DFT results

Calculations on Al<sub>3</sub>NiCo<sub>2</sub> [P4/mmm] (lattice parameters set to Co<sub>2</sub>PtAl<sub>3</sub> values) with HSE06 (remark: without LO-TO splitting) yield a maximum zone-center phonon frequency (no LO-TO splitting) of 360 cm-1.
With BEEF-vdW, we obtain for Be<sub>3</sub>Cd<sub>3</sub>S<sub>5</sub>Te [P3m1] a theoretical energy gap of 0.0 eV.